First-principles data

rev-vdW-DF2 gives the band of the O-H stretch of hydrogen-bonded OH bonded to two Hf (2 modes per cell) at the reacting site before the step O-H* + Si2Cl6 → O-Si(SiCl3)Cl2* + HCl (SiCl3 = trichlorosilyl) on hydroxylated monoclinic HfO2(-111) slab carrying 2.3 bridging and 2.3 terminal OH groups per square nanometer (1.3 nm² surface cell) (remark: not checked against measurements) an infrared intensity (per cell, field normal to the surface) of 74 km/mol.

r²SCAN+rVV10 gives the band of the torsion of OH bonded to Ta (the lower in wavenumber of 2 such; one mode per cell) at the reacting site before the step Ta-O-H* + HfCl4 → Ta-O-HfCl3* + HCl (earlier: TaCl5 binds at O-H and loses Cl as HCl, then H2O replaces the grafted group's Cl with OH, releasing HCl (four times)) on Q³ α-cristobalite SiO2(101) surface (4.9 SiOH nm⁻²) (1.6 nm² surface cell) (remark: such values missed their lab check in r2SCAN+rVV10; less sure, as it couples to atoms that were held) a harmonic wavenumber of 451 cm-1 and a harmonic wavenumber with D in place of H of 341 cm-1.